Simulation summary

chromium dioxide (space group Pnma)
functional: HSE06, harmonic
phonon band centre ωav of O at the HSE06 level: 494 cm^-1